DFT results

NbSi2C3 (I-4m2), -1% uniaxial strain along [001] by DFT-r2SCAN => lattice constant a 3.177 Å, lattice constant c 13.82 Å, density 4.407 g/cm³, mean distance to the nearest neighbour 1.932 Å, shortest distance from C to its first shell of neighbours 1.899 Å, longest distance from C to its first shell of neighbours 2.078 Å